{"compound": "Si dangling bond (backed by two Si and one Ge) with added O near the interface of SiO2 on Si0.5Ge0.5(001) strained to Si", "system": "0.8 Å from interface 2 on the Si0.5Ge0.5 side", "method": "r²SCAN", "remark": "one site in one model; shallow levels aren't counted; a lower structure may be missing; the passivant also bonds to other atoms", "q (E_VBM ≤ EF ≤ E_CBM, Si0.5Ge0.5) [e]": -1}
{"compound": "P on Ge's site near the interface of pseudomorphic Si0.5Ge0.5 on Si(001)", "system": "3.5 Å from interface 1 on the Si0.5Ge0.5 side", "method": "TASK", "remark": "one site in one model; shallow levels aren't counted", "q (E_VBM ≤ EF ≤ E_CBM, Si0.5Ge0.5) [e]": 1}